{"formula": "RuCo2NiRh2Al6", "sg": "Pmm2", "xc": "BLYP", "remark": "doubtful: it includes the strain energy of another functional's geometry", "mixing enthalpy with respect to Pmm2 RuCo2Ni3Al6 and Pmm2 RuCo2Rh3Al6 [meV atom⁻¹]": 6.315}